Simulation summary

crystal & space group & system & theory & remark & result \\
\hline
Al₂Ba₃Ge₂ & Immm, #71 & r2SCAN structure, axes a < b < c & LAK + Boltzmann transport with a constant mean free path & the same calculation in r2SCAN missed its lab check; a component's sign depends on the scattering that is assumed; so anisotropic that a polycrystal's value can lie far from the mean & ordinary weak-field Hall coefficient at 295 K (negative if electron-like) (field along a) 24.8 ×10⁻¹⁰ m³/C; ordinary weak-field Hall coefficient at 295 K (negative if electron-like) (field along b) -24.1 ×10⁻¹⁰ m³/C; ordinary weak-field Hall coefficient at 295 K (negative if electron-like) (field along c) -2.58 ×10⁻¹⁰ m³/C; ordinary weak-field Hall coefficient at 295 K (negative if electron-like) (averaged over directions) -0.634 ×10⁻¹⁰ m³/C \\
pair of neutral In and Hg atoms in vacuum & - & lowest electronic state found, relative to the separate atoms & scalar-relativistic LDA & not checked against measurements & interaction energy (0.9 Å apart) 511.1 eV; interaction energy (1 Å apart) 325.9 eV; interaction energy (1.1 Å apart) 211.6 eV; interaction energy (1.2 Å apart) 139.3 eV; interaction energy (1.3 Å apart) 90.87 eV; interaction energy (1.4 Å apart) 59.46 eV \\
clean Si₀.₅Ge₀.₅(100)-p(2×2) surface with buckled dimers & - & recoil ejection of Ge from the surface, kick along the outward normal to the Ge atom, which has 1 Ge-Ge and 2 Ge-Si bonds to the surface and lies 0.01 Å below the highest atom, 1.22 nm² cell at 0 K & r2SCAN & on a coarse k-mesh that may miss the band edges & theoretical band gap of the slab (before the kick) 0.58 eV \\
amorphous indium gallium zinc oxide with an atomic ratio of In:Ga:Zn = 1:3:2 & - & O atom (bonded to 3 Ga; 2.84 Å from the defect) at an O vacancy holding two H (charge 0; as two H on metals; the missing O was bonded to 2 Ga and 1 Zn; nearest metals Ga at 1.9 Å, Ga at 2.0 Å, Zn at 2.2 Å, Ga at 3.1 Å and Ga at 3.2 Å) & LAK on r²SCAN geometries & such values missed their lab check; a learned potential made the glass & quadrupole coupling C_Q of ¹⁷O 5.78 MHz \\
the reaction CHCHCHCHC(CH)O* → CHCHCHCHC(C)O* + H* on Ir(211) & - & - & rev-vdW-DF2 & this method missed its lab check & activation barrier from the adsorbed reactant 1.03 eV \\
Al(CH₃CH(CH₂)CH₃)2I/γ-TiAl(110) (Al-terminated) & - & - & rev-vdW-DF2 & some starts fell apart, so it may be short-lived & shortest bond from adsorbate Al to surface Al 2.63 Å; shortest bond from adsorbate Al to surface Ti 2.88 Å; shortest bond from adsorbate C to surface Al 2.26 Å; shortest bond from adsorbate I to surface Al 2.76 Å; longest Al-C bond length within the adsorbate 2.24 Å; longest C-C bond length within the adsorbate 1.55 Å \\
a free-standing (011) film of 6 cation layers cut from polar orthorhombic (Pca21) Hf0.5Zr0.5O2 & - & polar axis c, Hf and Zr in alternate planes, with 1 × (F⁻ added on the positive face and O replaced by F on the negative face) per 37 Å² cell & LDA on r²SCAN+rVV10 geometries & not checked against measurements & surface energy (mean of both faces, relative to the crystal and free HF and H2O at 0 K) 1.1 J/m2; energy relative to the bulk monoclinic (P21/c) phase and free HF and H2O at 0 K 471.2 meV per cation; energy of the crystal that it was cut from relative to the bulk monoclinic (P21/c) phase 43.3 meV per cation; energy change from the bare film (per pair of charges put on the faces, taking up HF and giving off H2O, negative if favorable) -4.230 eV; vacuum level at the polarization's positive face minus that at its negative face 1.75 eV \\
the gas-phase reaction Hf(NiPr2)(OMe)3 → Hf(OMe)3 + NiPr2 & - & - & a collision-limit estimate on CCSD(T)//PBE0-D3(BJ) & not checked against measurements & log10 of an upper bound on the high-pressure rate constant in s⁻¹ (200 °C) -20.3; log10 of an upper bound on the high-pressure rate constant in s⁻¹ (300 °C) -12.9; log10 of an upper bound on the high-pressure rate constant in s⁻¹ (400 °C) -7.7 \\